First-principles data

transition-state theory on HSE06-D3(BJ)//r²SCAN+rVV10 with a ωB97M-V cluster correction predicts that the reaction SnH4(g) → SnH3* + H* (dissociative adsorption) at the two atoms of one dimer (bare Si and bare Si) on otherwise Cl-covered Si(001)-2×1 (2.36 nm² cell) (remark: r2SCAN+rVV10 missed its lab check on barriers) has a log10 of the rate constant of crossing the barrier in s⁻¹ (from the adsorbed state, 400 °C) of 11.9, a log10 of the rate constant of crossing the barrier in s⁻¹ (from the adsorbed state, 600 °C) of 12.0, a log10 of the rate constant of crossing the barrier in s⁻¹ (from the adsorbed state, 800 °C) of 12.0 and a log10 of the rate constant of crossing the barrier in s⁻¹ (from the adsorbed state, 1000 °C) of 12.1.

transition-state theory on rev-vdW-DF2//r²SCAN+rVV10 predicts that the reaction O-Mo(NtBu)2(NMe2)* → O-Mo(NtBu)(NMe2)(NH)* + Me2C=CH2 (alkene elimination; following O-H* + Mo(NtBu)2(NMe2)2 → O-Mo(NtBu)2(NMe2)* + HNMe2; the grafted Mo is bonded to one O of the surface) on α-cristobalite SiO<sub>2</sub>(101) surface with a single-silanol density of 4.9 nm⁻² (1.63 nm² surface cell) (remark: not checked against measurements; a lower path may exist) has a log10 of the rate constant of crossing the barrier in s⁻¹ (from an intermediate, 100 °C) of -12.5, a log10 of the rate constant of crossing the barrier in s⁻¹ (from an intermediate, 200 °C) of -6.9, a log10 of the rate constant of crossing the barrier in s⁻¹ (from an intermediate, 300 °C) of -3.3 and a log10 of the rate constant of crossing the barrier in s⁻¹ (from an intermediate, 400 °C) of -0.7.

transition-state theory on RPBE//r²SCAN+rVV10 predicts that the reaction N-Hf(NEtMe)3* + NH3 + NH3 → N-Hf(NH2)(NEtMe)2* + HNEtMe + NH3 (co-reactant's ligand exchange; following N-H* + Hf(NEtMe)4 → N-Hf(NEtMe)3* + HNEtMe; the grafted Hf is bonded to one NH and one NH2 of the surface) on β-Si<sub>3</sub>N<sub>4</sub>(0001) surface with 6.0 NH<sub>2</sub>/nm² and 6.0 NH/nm² (1.50 nm² surface cell) (remark: r2SCAN+rVV10 missed its lab check on barriers; the products lie above the transition state) has a log10 of the rate constant of crossing the barrier in s⁻¹ (from the adsorbed state, 100 °C) of -0.1 and a log10 of the rate constant of crossing the barrier in s⁻¹ (from the adsorbed state, 200 °C) of 2.4.

transition-state theory on r²SCAN+rVV10 predicts that the reaction Si2H6(g) → SiH3* + SiH3* (dissociative adsorption) at two bonded surface atoms (bare Ge and bare Ge) on otherwise hydrogen-covered silicon (110) surface (1.25 nm² surface cell) (remark: this method missed its lab check on barriers) has a log10 of the rate constant of crossing the barrier in s⁻¹ (from the adsorbed state, 800 °C) of 8.2 and a log10 of the rate constant of crossing the barrier in s⁻¹ (from the adsorbed state, 1000 °C) of 8.8.

transition-state theory on rev-vdW-DF2//r²SCAN+rVV10 predicts that the reaction Be (adatom) + Al (top layer) → Be (top layer) + Al (adatom) (an adatom's exchange into the top layer) on clean AlAs(110) (1.36 nm² cell) (remark: not checked against measurements) has a log10 of the rate constant of crossing the barrier in s⁻¹ (400 °C) of 9.5, a log10 of the rate constant of crossing the barrier in s⁻¹ (550 °C) of 10.1 and a log10 of the rate constant of crossing the barrier in s⁻¹ (700 °C) of 10.6.

transition-state theory on r²SCAN+rVV10 gives the reaction MoO2Cl* → MoO2* + Cl* (further dissociation; following MoO2Cl2 → MoO2Cl* + Cl*; the grafted Mo is bonded to three Ir of the surface) on clean Ir(111) (1.02 nm² surface cell) (remark: not checked against measurements) a log10 of the rate constant of crossing the barrier in s⁻¹ (100 °C) of 3.3, a log10 of the rate constant of crossing the barrier in s⁻¹ (200 °C) of 5.3, a log10 of the rate constant of crossing the barrier in s⁻¹ (300 °C) of 6.6 and a log10 of the rate constant of crossing the barrier in s⁻¹ (400 °C) of 7.5.

transition-state theory on r²SCAN+rVV10 gives the reaction PH2* → PH* + H* (decomposition of an adsorbed fragment; the group's H moves to a surface C atom that is bonded to its site) at two bonded surface atoms (Si-PH2 and bare C) on 4H-SiC(11-20) that is otherwise covered with H (1.07 nm² surface cell) (remark: this method missed its lab check on barriers) a log10 of the rate constant of crossing the barrier in s⁻¹ (1100 °C) of 9.5, a log10 of the rate constant of crossing the barrier in s⁻¹ (1350 °C) of 10.0 and a log10 of the rate constant of crossing the barrier in s⁻¹ (1600 °C) of 10.4.

transition-state theory on r²SCAN+rVV10 gives the reaction O-H* + O-InMe2* → (O)2InMe* + CH4 (later ligand exchange; following O-H* + InMe3 → O-InMe2* + CH4; the grafted In is bonded to one O and one OH of the surface) on α-Al<sub>2</sub>O<sub>3</sub>(0001), hydroxylated, 15.3 bridging OH groups/nm² (1.37 nm² surface cell) (remark: this method missed its lab check on barriers) a log10 of the rate constant of crossing the barrier in s⁻¹ (100 °C) of 2.3, a log10 of the rate constant of crossing the barrier in s⁻¹ (200 °C) of 4.6, a log10 of the rate constant of crossing the barrier in s⁻¹ (300 °C) of 6.0 and a log10 of the rate constant of crossing the barrier in s⁻¹ (400 °C) of 7.0.